Calculated properties

## Ba4Hf3TiO12 (Amm2, #38)
MACE-MPA-0 (machine-learned potential) results
formation energy from the elements: -3.45 eV atom⁻¹

## Cs3YNb2O8 (P-3m1)
r2SCAN+D3(BJ) results
CBM effective mass: 0.93 m0

## MgHg3Te4 (P3m1, #156)
TM results
atomic volume: 34.4 Å³/atom

## KGaSe2 (I4/mcm, #140), lattice parameters set to KGaPo2 values
HISS results
theoretical energy gap: 2.59 eV

## Na4Br3Cl (Amm2, #38)
r2SCAN results
hole eff. mass (directional harmonic avg.): 2.182 m0
largest normal-mode wavenumber at the simulation cell's Brillouin-zone center: 201.5 cm^-1

## TiWRhGa (Imm2)
r2SCAN+D3(BJ) results
atomic volume: 14.6 Å³/atom

## AgCuF6 (P312), +2.4% shear strain between [11-20] and [1-100]
PET-OMat-S (machine-learned potential) results
remark: without LO-TO splitting
highest-frequency Γ mode without LO–TO splitting: 475 cm^-1

## MoZr3Nb2N6 (P-6m2), on the lattice of HfZr3Nb2N6
PBEsol results
electronic density of states near the Fermi level (within about 0.4 eV): 0.476 states/eV per atom